Computed values

K2ZrH6 (potassium zirconium hydride) (P-62m) / GGA-PBEsol / reciprocal of the direction-averaged inverse hole effective mass: 2.704 m_0 / Voigt–Reuss–Hill shear modulus: 23.69 GPa / E_Hill: 58.83 GPa / c11: 66.92 GPa / c12: 22.98 GPa
Ca4RbP2As (P4/mmm) / r2SCAN+SOC / reciprocal of the direction-averaged inverse hole effective mass: 0.598 m_0
InAlS3 (C2/m) / BEEF-vdW / reciprocal of the direction-averaged inverse hole effective mass: 3.507 m_0
CrGe2 (chromium germanide) (P6_222) / TASK / reciprocal of the direction-averaged inverse hole effective mass: 1.337 m_0
ordered Mg0.4Cd0.6S0.8Te0.2 (R3m) / r²SCAN / reciprocal of the direction-averaged inverse hole effective mass: 0.490 m_0
ordered K0.5Rb0.5AlTe2 (P2/m) / TASK / reciprocal of the direction-averaged inverse hole effective mass: 1.190 m_0
ScLuAs2O8 (I-4m2) / mBJ (remark: doubtful) / reciprocal of the direction-averaged inverse hole effective mass: 4.600 m_0
Sn3Se4TeS (Cm) / r2SCAN+rVV10+SOC / reciprocal of the direction-averaged inverse hole effective mass: 0.454 m_0
ordered In0.4Al0.6P0.6As0.4 (R3m) / r²SCAN / reciprocal of the direction-averaged inverse hole effective mass: 0.282 m_0
SrLa2TiO6 (R-3) / PBEsol+U / reciprocal of the direction-averaged inverse hole effective mass: 1.527 m_0
Cd2AlBiO6 (cadmium aluminum bismuth oxide) (R3) / GGA-PBEsol / reciprocal of the direction-averaged inverse hole effective mass: 1.900 m_0 / Voigt–Reuss–Hill shear modulus: 70.57 GPa / E_Hill: 183.2 GPa / c11: 292.4 GPa / c12: 134.6 GPa
NaInZrF6 (P312) / r2SCAN+SOC (remark: doubtful) / reciprocal of the direction-averaged inverse hole effective mass: 1.996 m_0
Li2MgBr3Cl (Amm2) / BLYP / reciprocal of the direction-averaged inverse hole effective mass: 1.007 m_0
SnSiSe4 (I-4) / mBJ (remark: doubtful) / reciprocal of the direction-averaged inverse hole effective mass: 0.862 m_0
AgHg2AlTe4 (I-42m) / r²SCAN / reciprocal of the direction-averaged inverse hole effective mass: 0.240 m_0
Mg4Bi2AsPO12 (Amm2) / GGA-PBEsol (remark: doubtful) / reciprocal of the direction-averaged inverse hole effective mass: 2.070 m_0
MgAs2 (I4122) / rMS-RPBEl / reciprocal of the direction-averaged inverse hole effective mass: 0.333 m_0
SnCdRbCsCl6 (R3) / vdW-DF3-opt2 / reciprocal of the direction-averaged inverse hole effective mass: 0.699 m_0
Cs2TeCl4Br2 (I4/mmm) / WC / reciprocal of the direction-averaged inverse hole effective mass: 1.442 m_0 / Voigt–Reuss–Hill shear modulus: 7.31 GPa / E_Hill: 18.30 GPa / c11: 22.17 GPa / c12: 6.05 GPa
RbNa2CuO2 (rubidium sodium copper oxide) (Pnnm) / LDA+U (remark: doubtful) / reciprocal of the direction-averaged inverse hole effective mass: 3.094 m_0
ScRbGeBr2Cl4 (C2) / GGA-PBEsol (remark: doubtful) / reciprocal of the direction-averaged inverse hole effective mass: 4.586 m_0
ordered Cs0.5K0.5H (R3m) / GGA-PBEsol / reciprocal of the direction-averaged inverse hole effective mass: 0.777 m_0 / Voigt–Reuss–Hill shear modulus: 8.02 GPa / E_Hill: 19.73 GPa / c11: 22.24 GPa / c12: 8.32 GPa
MgAgSbO4 (I-4) / HISS (remark: doubtful) / reciprocal of the direction-averaged inverse hole effective mass: 4.907 m_0
AlInSrTeSe3 (Aem2) / r²SCAN (remark: doubtful) / reciprocal of the direction-averaged inverse hole effective mass: 0.836 m_0